{"formula": "In5SbP2S3", "sg": "Pmm2", "xc": "DFT-r2SCAN", "electron effective mass [electron masses]": 0.11}
{"formula": "KFeAgF₆", "sg": "#5", "case": "neutral fluorine vacancy defect (site 1 of 3), 27-atom cell", "xc": "DFT-HSE06", "largest shift of a host atom [Å]": 0.457}
{"formula": "SnPt₃Se₈", "sg": "#164", "case": "neutral platinum vacancy defect (site 2 of 2), 36-atom cell, from the pure elements", "xc": "r2SCAN+D3(BJ)-ATM+SOC", "remark": "doubtful: it includes the strain energy of another functional's geometry", "formation energy [eV]": 3.37}
{"formula": "AgAlSnSe₄", "sg": "#82", "case": "chlorine substitutional on selenium, 1 in 20", "xc": "DFT (LDA)", "net spin moment of the cell [μB]": 0.982, "largest spin moment on one atom [μB]": 0.346}
{"formula": "NiIn2SnO6", "sg": "R3", "xc": "DFT-PBEsol", "largest spin moment on one atom [μB]": 1.550}
{"formula": "Au₅Cu₃", "sg": "#123", "xc": "DFT (LDA)", "density of states within about 0.4 eV of the Fermi level [states/eV per atom]": 0.305}
{"formula": "AuInSb", "sg": "#156", "xc": "PET-OMAD-S (machine-learned potential)", "elastic constant C44 [GPa]": 25.31, "Poisson's ratio (Hill average)": 0.436, "longitudinal speed of sound in a polycrystal [km/s]": 2.644, "transverse speed of sound in a polycrystal [km/s]": 0.892, "elastic Debye temperature [K]": 104.5}
{"formula": "TiGa", "sg": "#2", "xc": "DFT-PBEsol", "remark": "doubtful: it relaxed to a cell whose proportions differ from the given one's by over 8%", "density of states within about 0.4 eV of the Fermi level [states/eV per atom]": 0.776}
{"formula": "UCuAs₂", "sg": "#129", "case": "(100) surface plane, 5.9 Å film", "xc": "DFT (LDA)", "computed band gap [eV]": 0.00}
{"formula": "InGa₄P₄As", "sg": "#160", "case": "(112̄0) surface plane, 3.9 Å film", "xc": "DFT-PBEsol", "surface energy [J/m²]": 0.61}
{"formula": "BaH4O2Br2", "sg": "C2/c", "xc": "DFT-r2SCAN", "formation energy [eV per atom]": -1.61, "lab value": "formation enthalpy -1365.2 kJ/mol (298 K)"}
{"formula": "Mn₂CuCoSe₄", "sg": "#111", "xc": "DFT-PBEsol", "remark": "doubtful", "energy of mixing from Cu3CoSe4 and Mn3CoSe4 in the P-43m structure [meV/atom]": -70.24}
{"formula": "Sr₄Sb₂N", "sg": "#139", "case": "(100) surface plane, 10.0 Å film", "xc": "HISS", "remark": "doubtful: it includes the strain energy of another functional's geometry", "surface energy [J/m²]": 0.65}
{"formula": "CuCd₂InSe₄", "sg": "#8", "case": "(010) surface plane, 10.5 Å film", "xc": "HISS", "ionization energy [eV]": 5.91}
{"formula": "Mg₃In", "sg": "#194", "xc": "SCAN+rVV10", "computed band gap [eV]": 0.00, "lab value": "Mg3In (AuCu3 type, Pm-3m): band gap 0 eV (a metal, no gap)"}
{"formula": "ZrVO4", "sg": "P2/c", "case": "neutral V vacancy, 24-atom cell", "xc": "HISS", "computed widest gap near the Fermi level [eV]": 1.438, "computed gap between filled and empty levels [eV]": 0.436, "net spin moment of the cell [μB]": 1, "largest spin moment on one atom [μB]": 0.448}